Computed values

crystal & space group & theory & result \\
\hline
monoclinic Li$_3$CeY$_2$S$_6$ & C2/m & r²SCAN & μ_Ce 0.99 Bohr magnetons \\
monoclinic Li$_3$Y$_2$NpSe$_6$ & C2/m & r²SCAN & μ_Np 3.70 Bohr magnetons \\
triclinic CuMnTe$_3$ & P$\bar{1}$ & r²SCAN & μ_Cu -0.07 Bohr magnetons; μ_Mn 3.68 Bohr magnetons \\
trigonal BaEu$_2$I$_6$ & P$\bar{3}$1m & r2SCAN+rVV10 & μ_Eu 6.93 Bohr magnetons \\
MnPtIrO6 & P-31c & r2SCAN+U & μ_Mn 3.95 Bohr magnetons; μ_Pt -0.08 Bohr magnetons; μ_Ir -0.85 Bohr magnetons; μ_O -0.18 Bohr magnetons \\
orthorhombic Mo$_2$Ni$_3$Pt$_3$ & Immm & r²SCAN & μ_Mo 0.03 Bohr magnetons \\
orthorhombic Y$_{11}$Co$_4$Zn$_9$ & Cmmm & r²SCAN & μ_Co 1.38 Bohr magnetons \\
TaNbMnB4 & Imm2 & r²SCAN & μ_Ta -0.05 Bohr magnetons; μ_Mn 2.62 Bohr magnetons \\
BiMnO4 & I41/amd & r2SCAN+U & μ_Mn 1.65 Bohr magnetons \\
trigonal Sc$_2$Mg & P$\bar{3}$m1 & r²SCAN & μ_Sc 0.43 Bohr magnetons \\
EuI2F & P63/mmc & r2SCAN+rVV10 & μ_Eu 6.28 Bohr magnetons; μ_I -0.17 Bohr magnetons \\
Tutton salt Tl$_2$Mn(SO$_4$)$_2$·6H$_2$O & - & r2SCAN+U+rVV10 & μ_Mn 4.27 Bohr magnetons \\
CrNi2Rh & P4/mmm & r²SCAN & μ_Cr 2.63 Bohr magnetons; μ_Ni -0.56 Bohr magnetons; μ_Rh -0.43 Bohr magnetons \\
FeCo2Pt5 & Pbam & r²SCAN & μ_Fe 3.39 Bohr magnetons; μ_Co 2.20 Bohr magnetons \\
rhombohedral RbIn$_2$NpBr$_6$ & R3 & r2SCAN+U & μ_Np 3.77 Bohr magnetons \\
cubic SrCa$_3$Mg & Pm$\bar{3}$m & r²SCAN & μ_Mg 0.09 Bohr magnetons \\